Computed values

We ran rev-vdW-DF2 on an ordered monolayer of the sulfonic acid C12H26O3S (R-SO3H → RSO3* + H*, R = dodecyl, H* on a surface anion) on bare MgO(100) (3.25 molecules per nm², 2 per cell) and found that its number of gauche defects in the tails is 0 per cell, its mean count of surface attachment bonds is 2 per molecule and its mean bond length between adsorbate O and surface Mg is 2.07 Å.
When Er on Nb's site in B-Nb2O5 (C2/c) (with the pure elements as reservoirs) is calculated with r²SCAN with HSE06 band edges (remark: the guest's 4f shell is frozen; not checked against measurements), the energy of defect formation with the Fermi level at the gap centre is 1.09 eV and the defect charge state q (E<sub>F</sub> at midgap) is -2 e.